Simulation summary

Within PBEsol, rutile TiO2 with 2 Sc for Ti and 1 Mo for Ti in 16 formula units (lowest arrangement found, stress-free, space group Cm, the ideal rutile cell's axes a ≤ b, single domain at 0 K and fixed strain) (remark: the same calculation in r2SCAN+rVV10 missed its lab check; the rutile cell can't hold a distortion that may lower it; a very soft mode makes the permittivity uncertain along one axis; functionals disagree over twofold along one direction; functionals give different space groups; the cell is polar, so this may be a frozen ferroelectric's response; undoped rutile TiO2 comes out much too soft) is found to have a lowest principal static dielectric constant of 89.8, an intermediate principal static dielectric constant of 1130 and a static dielectric constant κ along the highest-permittivity principal axis of 1750.